First-principles data

When an isolated sheet of HfS6Zr2 (P-31m, #162) (layer count 2) is calculated with HSEsol, the ionization potential is 7.0 eV.
When the (11-20) facet of CGeSi6 (R3m, #160) (d_slab = 3.7 Å) is calculated with DFT-LDA, the ionization potential is 5.2 eV.
We ran DFT-LDA on the (100) surface of SrIn2I4 (C2/m) (18.2 Å film) and found that its ionization potential is 5.9 eV.
We ran r²SCAN+rVV10 on an isolated sheet of CF2Sc2 (P-3m1, #164) (layer count 4) and found that its ionization potential is 5.2 eV.
We ran HSE12s on the (11-20) facet of HgS2Zr (R-3m, #166) (d_slab = 7.2 Å) and found that its ionization potential is 5.4 eV.
When the (110) facet of As2Cs2Ga2O (C2/m, #12) (d_slab = 11.4 Å) is calculated with r²SCAN+D4, the ionization potential is 3.1 eV.
When the (001) facet of H2PdRb2 (I4/mmm, #139) (d_slab = 12.7 Å) is calculated with HISS, the ionization potential is 2.3 eV.
We ran r2SCAN meta-GGA on the (010) facet of Cs2Pb2STe2 (C2/m, #12) (d_slab = 13.1 Å) and found that its ionization potential is 3.4 eV.
We ran HSE06 hybrid DFT on the (010) surface of MgZnSe2 (Pmc21) (21.3 Å film) and found that its ionization potential is 6.5 eV.
When the (100) facet of Cd2MgO3 (Cmc2_1, #36) (d_slab = 10.5 Å) is calculated with sX-LDA, the ionization potential is 6.7 eV.
We ran DFT-LDA on an isolated sheet of cadmium(II) chloride (R-3m, #166) (layer count 2) and found that its ionization potential is 7.9 eV.
We ran r²SCAN+D3(BJ) on an isolated sheet of S2Sb (C2/m, #12) (1 layer thick) and found that its ionization potential is 5.0 eV.
When the (100) facet of Cd3Hg2S4Se (I-4m2, #119) (d_slab = 4.2 Å) is calculated with DFT (PBEsol), the ionization potential is 5.5 eV.
When a sheet of Te2As2S (P-1) (2 layers) is calculated with r²SCAN+D3(BJ), the ionization potential is 5.3 eV.
When the (001) facet of Br3CdIn (Pnma, #62) (d_slab = 15.1 Å) is calculated with WC, the ionization potential is 5.6 eV.
When the (11-20) surface of HgZn3S3Te (P3m1) (6.0 Å film) is calculated with HSE06 hybrid DFT, the ionization potential is 6.2 eV.
We ran r2SCAN meta-GGA on the (010) facet of Mg3Se2Te (Cc, #9) (d_slab = 13.0 Å) and found that its ionization potential is 6.3 eV.
We ran HSE06 hybrid DFT on the (100) surface of CdZnSe2 (Pmn21) (6.2 Å film) and found that its ionization potential is 6.4 eV.
When an isolated sheet of AsS4Y (P-1, #2) (1 layer thick) is calculated with r²SCAN+D3(BJ), the ionization potential is 7.0 eV.
When the (110) facet of AgAsO3 (C2/m, #12) (d_slab = 8.2 Å) is calculated with HISS, the ionization potential is 7.4 eV.
When the (11-20) surface of Ba2AuCuAs2 (P-6m2) (6.6 Å film) is calculated with r²SCAN+D3(BJ)-ATM+SOC, the ionization potential is 3.5 eV.
We ran r²SCAN+D3(BJ) on an isolated sheet of Sb2SeTe2 (P-1, #2) (layer count 2) and found that its ionization potential is 5.0 eV.
We ran HSE06 hybrid DFT on the (100) facet of AlCu2InSe4 (I-42m, #121) (d_slab = 11.3 Å) and found that its ionization potential is 5.2 eV.
We ran r2SCAN meta-GGA on the (001) surface of Sc2GeTe4 (P-1) (12.8 Å film) and found that its ionization potential is 5.0 eV.